[DFT-r2SCAN] RhZn₂In [I-4m2]: nearest neighbours (Rh–Zn) = 2.73 Å, nearest neighbours (Zn–In) = 2.73 Å
[r²SCAN+U+rVV10] BiCu₂Br₆ [P-1]: nearest neighbours (Cu–Br) = 2.36 Å, nearest neighbours (Bi–Br) = 2.86 Å
[DFT-r2SCAN] Hf3Pd4P3 [Pnma]: nearest neighbours (Pd–P) = 2.41 Å, nearest neighbours (Hf–P) = 2.66 Å
[DFT-r2SCAN] Nd₅Si₃C [P6₃/mcm]: nearest neighbours (Nd–C) = 2.59 Å, nearest neighbours (Nd–Si) = 3.14 Å
[DFT-r2SCAN] Ag₄Al₅ [P-1]: nearest neighbours (Ag–Al) = 2.75 Å
[DFT-r2SCAN] ZrNiC [P-62m]: nearest neighbours (Ni–C) = 2.24 Å, nearest neighbours (Zr–C) = 2.40 Å
[DFT-r2SCAN] MgVRuRh [F-43m]: nearest neighbours (Mg–Rh) = 2.62 Å, nearest neighbours (V–Ru) = 2.62 Å
[r²SCAN+rVV10] Pb₂TbUS₆ [R3]: nearest neighbours (U–S) = 2.61 Å, nearest neighbours (Tb–S) = 2.70 Å, nearest neighbours (Pb–S) = 2.94 Å
[r²SCAN+U+rVV10] Tl₂CuHgBr₆ [C2/m]: nearest neighbours (Cu–Br) = 2.43 Å, nearest neighbours (Hg–Br) = 2.48 Å, nearest neighbours (Tl–Br) = 3.27 Å
[r²SCAN+rVV10] C8H12NO5PS2 [P21/m]: nearest neighbours (H–N) = 1.02 Å, nearest neighbours (C–H) = 1.08 Å, nearest neighbours (C–C) = 1.39 Å, nearest neighbours (C–O) = 1.40 Å, nearest neighbours (O–S) = 1.44 Å, nearest neighbours (P–O) = 1.57 Å
[DFT-r2SCAN] ZnMnSnS₄ [Imma]: nearest neighbours (Zn–S) = 2.31 Å, nearest neighbours (Sn–S) = 2.52 Å, nearest neighbours (Mn–S) = 2.54 Å
[r²SCAN+rVV10] C₉H₂₄Al₂N₂ [P2/c]: nearest neighbours (H–C) = 1.09 Å, nearest neighbours (N–C) = 1.47 Å, nearest neighbours (Al–C) = 1.97 Å
[r²SCAN+rVV10] ordered K₀.₇₅Na₀.₂₅Se [Immm]: nearest neighbours (Se–Se) = 2.40 Å, nearest neighbours (Na–Se) = 2.84 Å, nearest neighbours (K–Se) = 3.30 Å
[DFT-r2SCAN] KNaCdO₂ [C2/c]: nearest neighbours (Cd–O) = 2.20 Å, nearest neighbours (Na–O) = 2.26 Å, nearest neighbours (K–O) = 2.76 Å
[r²SCAN+U] NaBiMoReO₈ [I-4]: nearest neighbours (Mo–O) = 1.78 Å, nearest neighbours (Re–O) = 1.78 Å, nearest neighbours (Bi–O) = 2.43 Å, nearest neighbours (Na–O) = 2.53 Å
[r²SCAN+U] Tl₂CdMoF₆ [Fm-3m]: nearest neighbours (Mo–F) = 2.08 Å, nearest neighbours (Cd–F) = 2.35 Å, nearest neighbours (Tl–F) = 3.13 Å
[DFT-r2SCAN] SrGaZr₂N₄ [Cmcm]: nearest neighbours (Ga–N) = 1.91 Å, nearest neighbours (Zr–N) = 2.09 Å, nearest neighbours (Sr–N) = 2.60 Å
[r²SCAN+U] olivine LiMnAsO₄: nearest neighbours (As–O) = 1.68 Å, nearest neighbours (Mn–O) = 2.13 Å, nearest neighbours (Li–O) = 2.15 Å
[r²SCAN+rVV10] MgSiS₃ [P2₁/m]: nearest neighbours (Si–S) = 2.06 Å, nearest neighbours (Mg–S) = 2.47 Å
[r²SCAN+U] KLi3Fe(C2O4)3 [C2/c]: nearest neighbours (C–O) = 1.24 Å, nearest neighbours (Li–O) = 2.00 Å, nearest neighbours (Fe–O) = 2.12 Å, nearest neighbours (K–O) = 2.99 Å
[DFT-r2SCAN] La3Ni4P4 [Immm]: nearest neighbours (Ni–P) = 2.24 Å, nearest neighbours (La–Ni) = 3.02 Å
[r²SCAN+rVV10] WTe₂ [Pmn2₁]: nearest neighbours (W–Te) = 2.71 Å
[DFT-r2SCAN] La₂EuH₈ [Immm]: nearest neighbours (Eu–H) = 2.36 Å, nearest neighbours (H–H) = 2.36 Å, nearest neighbours (La–H) = 2.38 Å
[DFT-r2SCAN] TiAl₁₄ [P4₂/mnm]: nearest neighbours (Al–Al) = 2.61 Å, nearest neighbours (Ti–Al) = 2.68 Å